tetragonal CaY$_{2}$In$_{9}$ in P4/mmm, No. 123, substitutional Ag impurity at the In site (AgIn) (site 1 of 4), substituted fraction x = 1/18 | HISS | density of states N(E) averaged over approximately E$_{F}$ ± 0.4 eV 0.344 states/eV per atom
Mg3Au12In in P4/mmm, neutral Au vacancy (site 5 of 5), 32-atom cell | PBEsol | density of states N(E) averaged over approximately E$_{F}$ ± 0.4 eV 0.325 states/eV per atom
CrPd14Ga in P4/mmm, neutral Pd vacancy (site 3 of 5), 32-atom cell | HSE06 | density of states N(E) averaged over approximately E$_{F}$ ± 0.4 eV 0.603 states/eV per atom | DOS spin polarization near E$_{F}$ 46.19 % | largest single-site spin moment (m$_{max}$) 3.666 Bohr magnetons
tetragonal LaRh$_{2}$GaGe in I4mm, No. 107, neutral Ga antisite on the Ge site (GaGe), supercell of 25 atoms | HSE06 | density of states N(E) averaged over approximately E$_{F}$ ± 0.4 eV 0.389 states/eV per atom
Sc5AsTe5 in C2/m | LDA | density of states N(E) averaged over approximately E$_{F}$ ± 0.4 eV 0.415 states/eV per atom
CuAl2-type AgIn$_{2}$, substitutional Al impurity at the In site (AlIn), with 25% aluminum | SG4 | density of states N(E) averaged over approximately E$_{F}$ ± 0.4 eV 0.372 states/eV per atom
tetragonal YCu$_{2}$O$_{4}$ in I4$_{1}$/a, No. 88 | AM05 (remark: doubtful: the run may have ended in a false, metastable or unconverged electronic or spin state) | density of states N(E) averaged over approximately E$_{F}$ ± 0.4 eV 0.474 states/eV per atom | largest single-site spin moment (m$_{max}$) 0.000 Bohr magnetons
orthorhombic TaIr in Pmma, No. 51, substitutional Sc impurity at the Ta site (ScTa) (site 2 of 2), substituted fraction x = 1/12 | PBEsol | density of states N(E) averaged over approximately E$_{F}$ ± 0.4 eV 0.770 states/eV per atom
trigonal ScCuGe in P31m, No. 157, substitutional Si impurity at the Ge site (SiGe) (next to 3 Cu and 6 Sc), substituted fraction x = 1/9 | HSE12s | density of states N(E) averaged over approximately E$_{F}$ ± 0.4 eV 0.124 states/eV per atom
hexagonal Co$_{7}$B$_{3}$ in P6$_{3}$mc, No. 186 | HSE06 (remark: doubtful: the cells may be in different spin or electronic states, so their differences needn't come from the stated change) | density of states N(E) averaged over approximately E$_{F}$ ± 0.4 eV 0.175 states/eV per atom | DOS spin polarization near E$_{F}$ 5.27 % | largest single-site spin moment (m$_{max}$) 1.832 Bohr magnetons
monoclinic BaCa$_{2}$Mg in C2/m, No. 12, substitutional La impurity at the Ba site (LaBa), substituted fraction x = 1/8 | PBEsol | density of states N(E) averaged over approximately E$_{F}$ ± 0.4 eV 1.136 states/eV per atom
Ca2Pd3AuSi4 in P-4m2 | WC | density of states N(E) averaged over approximately E$_{F}$ ± 0.4 eV 0.466 states/eV per atom
tetragonal Ti$_{3}$Ag$_{2}$Al in P4/mmm, No. 123 | r2SCAN (remark: doubtful: the cells may be in different spin or electronic states, so their differences needn't come from the stated change) | density of states N(E) averaged over approximately E$_{F}$ ± 0.4 eV 0.773 states/eV per atom
MgHf3Pd12 in P4/mmm | r2SCAN (remark: doubtful) | density of states N(E) averaged over approximately E$_{F}$ ± 0.4 eV 0.357 states/eV per atom
L12 CrNi$_{3}$, neutral Cr antisite on the Ni site (CrNi), supercell of 32 atoms | PBEsol (remark: doubtful) | density of states N(E) averaged over approximately E$_{F}$ ± 0.4 eV 1.233 states/eV per atom | DOS spin polarization near E$_{F}$ 56.63 % | net μ$_{spin}$ per cell 13.71 Bohr magnetons | largest single-site spin moment (m$_{max}$) 1.887 Bohr magnetons
rhombohedral ScCuAg$_{4}$ in R3m, No. 160 | r2SCAN | density of states N(E) averaged over approximately E$_{F}$ ± 0.4 eV 0.512 states/eV per atom